Q: What does HSE06 give for an As dangling bond (backed by one Al, one Ga and one In) with added OH near the interface of Al2O3 on As-terminated In0.5Ga0.5As(001) (1.1 Å deep in In0.5Ga0.5As, interface 1, top As-terminated In0.5Ga0.5As(001)/Al2O3 interface) (remark: one site in one model; the site was built around H, so may be tight; a lower structure may be missing; the passivant doesn't stay bonded at the defect; the defect moves or rebonds away from this site; not checked against measurements)?
A: The passivation reaction energy (negative if exothermic) exchanging atoms with O2 molecules and H2 molecules (Fermi level at mid-gap of In0.5Ga0.5As) is -3.38 eV and the passivation reaction energy (negative if exothermic) from H2O, releasing 1/2 H2 (Fermi level at mid-gap of In0.5Ga0.5As) is -0.76 eV.

Q: What does LAK ΔSCF on r2SCAN geometries give for an In atom (neighbours O at 2.15, 2.18, 2.19 and 2.19 Å; H at 1.84 Å; nearest metal Zn at 2.86 Å; 1.84 Å from the defect) at an O vacancy holding one H (charge -1; as H on metal; the missing O was bonded to 4 In; nearest metals In at 1.7 Å, In at 2.4 Å, In at 2.4 Å, In at 2.8 Å and Zn at 3.4 Å) in amorphous indium-zinc oxide (5:1 In:Zn) (remark: not checked against measurements; a learned potential made the glass; metals trap two of the electrons, and in HSE06 such forms are almost never as stable as charge +1; without the cell's charged background, about 0.2 eV higher per unit of positive charge)?
A: The core-level In 3d binding-energy shift (relative to its element's mean in the defect-free film) is -0.18 eV.

Q: What does LAK on r2SCAN geometries give for an O atom (bonded to 1 In and 3 Zn; 2.55 Å from the defect) at an O vacancy (charge +2; the missing O was bonded to 1 In and 3 Zn; nearest metals Zn at 2.2 Å, Zn at 2.2 Å, In at 2.6 Å, Zn at 2.6 Å and Zn at 3.5 Å) in amorphous indium-zinc oxide (1:3 In:Zn) (remark: such values missed their lab check; a learned potential made the glass)?
A: The quadrupole coupling C_Q of ¹⁷O is -2.19 MHz.

Task: estimate the transition-state theory with Eckart tunneling on ωB97M-V//ωB97X-D3(BJ) result for the protonolysis reaction TiF4(g) + HBr(g) → TiBrF3(g) + HF(g) (remark: this method missed its lab check on rates).
Answer: log10 of the rate constant in cm³ molecule⁻¹ s⁻¹ (100 °C, high-pressure limit) -20.6, log10 of the rate constant in cm³ molecule⁻¹ s⁻¹ (200 °C, high-pressure limit) -18.9, log10 of the rate constant in cm³ molecule⁻¹ s⁻¹ (300 °C, high-pressure limit) -17.8 and log10 of the rate constant in cm³ molecule⁻¹ s⁻¹ (400 °C, high-pressure limit) -17.0

Q: What does r2SCAN+rVV10 on r2SCAN geometries give for an excess Ni atom dissolved in fluorosilicate glass (SiOF) at 7% F (q = 0, mean over supercells) (remark: not checked against measurements; the glass is a bond-switching model)?
A: The barrier to migrate 10 Å from its lowest site is 1.16 eV.

Q: What does r2SCAN+rVV10 give for the non-polar Pbcn phase of Hf0.5Zr0.5O2 with 3.12% of the cations replaced by Zn and 3.12% by W (fully relaxed Hf15Zr15ZnWO64 supercell, one special quasi-random structure)?
A: The effective coordination number of W is 5.7, the mean bond length of W is 1.912 Å, the effective coordination number of O is 2.8 and the mean bond length of O is 2.075 Å.

Q: What does LAK on r2SCAN geometries give for an O atom (bonded to 2 In and 1 Ga; 3.81 Å from the defect) at interstitial H (charge -1; as H on metal; nearest metals In at 1.8 Å, In at 2.1 Å, In at 3.1 Å, Ga at 3.3 Å and Ga at 3.3 Å) in amorphous indium-gallium oxide (1:1 In:Ga) (remark: such values missed their lab check; a learned potential made the glass; usually not the lowest form at this charge; includes a lasting rearrangement of the glass)?
A: The quadrupole coupling C_Q of ¹⁷O is 5.01 MHz.

Task: estimate the LAK on r2SCAN geometries result for an O atom (bonded to 3 Ga; 3.91 Å from the defect) at interstitial H (charge +1; as a hydroxyl; nearest metals Ga at 2.3 Å, Ga at 2.3 Å, Ga at 2.5 Å, Ga at 2.5 Å and Ga at 3.1 Å) in Ga2O3 in the amorphous phase (remark: such values missed their lab check; a learned potential made the glass).
Answer: quadrupole coupling C_Q of ¹⁷O 4.10 MHz

Q: What does r2SCAN+rVV10 give for 6-atom Nb cluster on clean Ge(100), p(2×2) asymmetric-dimer reconstruction (not reacted with the substrate) (remark: this method missed its lab check; an atom lies within the surface; may include a change of the surface itself; a larger cell may hold a lower, longer shape; rests on an intact structure that is metastable against reacting with the surface; the flat form isn't level)?
A: The energy of the heaped or upright form less the flat-lying form is -0.91 eV.

Q: What does r2SCAN give for the 11 O atoms (those within 4 Å of the defect) at an O vacancy (charge 0; the missing O was bonded to 1 Ga and 2 Zn; nearest metals Ga at 1.5 Å, Zn at 1.5 Å, Zn at 1.8 Å, Ga at 3.1 Å and Zn at 3.2 Å) in amorphous gallium-zinc oxide (1:5 Ga:Zn) (remark: not checked against measurements; a learned potential made the glass)?
A: The mean initial-state O 1s binding-energy shift (relative to the same atoms without the defect) is -0.01 eV.

Task: estimate the r2SCAN ΔSCF on r2SCAN+rVV10 geometries result for a C atom (in a molecule with no bond to the surface; bonded to 3 H and N; one of 4 alike) of intact adsorbed Mo(NtBu)2(NMe2)2 on (101)-oriented α-cristobalite SiO2 with a single-silanol surface concentration of 4.9 × 10¹⁴ cm⁻² (at a coverage of 0.61/nm²) (remark: its lab check passed, but had no case like this).
Answer: core-level C 1s binding energy (from the vacuum level of the adsorbate-free surface, calibrated to one measured line) 291.24 eV

Task: estimate the PBEsol on rescaled r2SCAN geometries result for a self-supporting film (orientation (001), thickness 1.09 nm) of hafnium disilicide (Cmcm, no. 63) (6-layer slab at 300 K, current in the [1-10] direction) (remark: not checked against measurements).
Answer: ballistic conductance per width (Fermi level shifted by -0.2 eV) 5.12 G₀/nm, ballistic conductance per width (Fermi level shifted by -0.1 eV) 4.53 G₀/nm, ballistic conductance per width (Fermi level shifted by +0.1 eV) 4.05 G₀/nm and ballistic conductance per width (Fermi level shifted by +0.2 eV) 3.48 G₀/nm

Q: What does r2SCAN give for the point defect K_Al in YAG garnet (at the 16a Wyckoff position with 6 O nearest neighbours, average distance 1.92 Å)?
A: The unpaired electrons (charge +2) is 0.0.

Q: What does harmonic transition-state theory on optB88-vdW//rev-vdW-DF2 give for the decomposition AlH(CH3)2* → AlH(CH3)* + CH3* at 1.2 iPr-dad nm⁻² precoverage on Al/Ni-terminated NiAl(110) (1.64 nm² cell, iPr-dad: 1,4-diisopropyl-1,4-diazabutadiene) (remark: the same calculation in rev-vdW-DF2 missed its lab check on clean surfaces' barriers)?
A: The log10 of the forward rate constant in s⁻¹ (200 °C) is 5.5, the log10 of the forward rate constant in s⁻¹ (300 °C) is 6.6, the log10 of the forward rate constant in s⁻¹ (400 °C) is 7.4, the log10 of the backward rate constant in s⁻¹ (300 °C, per site at unit coverages) is 12.3 and the log10 of the reaction probability per collision from the gas (300 °C, if the layer doesn't block it) is 0.0.

Task: estimate the HSE06 result for Si on Hf's site near the interface of amorphous HfO2 on amorphous In3GaZn2O8 (0.2 Å into the amorphous In3GaZn2O8 from interface 1, at a site bonded to 6 O, Fermi level at the VBM of amorphous In3GaZn2O8, against Si and hcp Hf) (remark: one site in one model; a hybrid's energy for a metal is a doubtful reference; not checked against measurements).
Answer: formation energy (charge +1) 2.21 eV

Task: estimate the LAK on r2SCAN geometries result for a Zn atom (bonded to 4 O; 2.42 Å from the defect) at interstitial H (charge +1; as a hydroxyl; nearest metals Ga at 2.3 Å, Zn at 2.4 Å, Zn at 2.5 Å, Zn at 2.5 Å and Ga at 2.9 Å) in low-density non-crystalline InGaZnO4 (mass density 5.53 g/cm³) (remark: such values missed their lab check; a learned potential made the glass).
Answer: quadrupole coupling C_Q of ⁶⁷Zn -34.5 MHz